DFT results

[r²SCAN+rVV10] LaHfSbO5 (P42mc), no spin: average volume per atom = 14.6 A^3/atom
[r2SCAN] HfAl3Si (Cmcm, no. 63): magnetic moment = 0.00 μ_B/atom
[r2SCAN] LiSi2O3N (Pc, no. 7): ρ = 2.66 g/cm3, formation energy ΔE_cp relative to the most competing phases = 88 meV/atom, energy of cohesion = 5.85 eV per atom
[r²SCAN+U] Na3CoO(CO3)2 (P-1): formation energy = -1.59 eV per atom
[r2SCAN] CaAlSn5 (R3m, no. 160): formation energy = -0.13 eV per atom
[r2SCAN] (11-20)-oriented Zn5MnO5(OH)6F surface (P3m1, no. 156), no spin: surface energy per unit area = 0.35 J m-2
[r2SCAN] LaTaTcO6 (F-43m, no. 216): formation energy = -2.79 eV per atom
[r2SCAN] MgCr2Si2 (I4/mmm, no. 139): shear elastic modulus = 41 GPa, E = 107 GPa
[r2SCAN] CrTa3N6 (P-1, no. 2): average volume per atom = 12.0 A^3/atom
[r2SCAN] Ta2N3 (P-4m2, no. 115): average volume per atom = 10.2 A^3/atom
[a photovoltaic cell's simulation (drift-diffusion, with HSE06's gap and AMSET on r²SCAN's bands)] CdBeSe2 (I-42d), light: 450, lifetime: 1, gap: HSE06, bands: semilocal: power conversion efficiency under 450 nm laser illumination = 41.6 %, PV cell open circuit voltage under laser light (λ = 450 nm) = 2.21 V, short-circuit current per unit incident power under 450 nm laser illumination = 251 mA/W, FF (laser, λ = 450 nm) = 75 %
[r²SCAN+rVV10] LaYSiS5 (P4/nmm, no. 129): calculated direct gap E_g^dir = 0.90 eV
[r2SCAN] (001)-oriented Ti2NiB3 surface (Pmmm, no. 47), no spin: surface energy per unit area = 3.02 J m-2
[r²SCAN+rVV10] IrMo3Te5 (Pmc2_1, no. 26): average volume per atom = 23.9 A^3/atom
[r2SCAN] Ni4BeSi7 (P-43m, no. 215): calculated energy gap = 0.00 eV
[r2SCAN] Ga8C (P2_1/c, no. 14): formation energy = 0.05 eV per atom